In-Ga-Zn oxide (amorphous, 1:4:1 metal atomic ratio), Ga atom (bonded to 4 O; 3.43 Å from the defect) at an O vacancy holding one H (charge -1; as H on metal; the missing O was bonded to 1 In and 2 Ga; nearest metals Ga at 1.7 Å, In at 1.8 Å, Ga at 2.3 Å, Ga at 3.2 Å and Ga at 3.3 Å)
functional: r2SCAN meta-GGA
remark: not checked against measurements; a learned potential made the glass; metals trap two of the electrons, and in HSE06 such forms are almost never as stable as charge +1; without the cell's charged background, about 0.2 eV higher per unit of positive charge; with the core hole its sign may differ
Ga 1s binding energy shift without final-state effects, relative to the Ga average in the defect-free film: 0.28 eV
initial-state Ga 1s core-level binding energy shift relative to the same atom in the defect-free structure: 0.03 eV